[LDA] Ga8Te3Se5 in Pm, Br substituting for Te (site 1 of 3), 1 in 6: theoretical ε(lowest unoccupied) − ε(highest occupied) = 0.000 eV
[r²SCAN] NbWPtAl5 in Pmm2: theoretical band gap Eg = 0.0 eV
[LDA (VWN)] L12 Ni3Fe in Pm-3m: average DOS within approximately ±0.4 eV of the Fermi level = 0.934 states/eV per atom, spin polarisation of the electronic states near the Fermi level = -58.19 %, max. atomic spin moment ms = 2.794 Bohr magnetons [experiment: ordered moment = 3.1 μB (single crystal, for Fe, 300 K, atomically ordered, neutron scattering)]
[DD-RSH-CAM] Li5AlS4 in P2_1/m: theoretical maximum gap around the Fermi energy = 5.606 eV, theoretical ε(lowest unoccupied) − ε(highest occupied) = 5.606 eV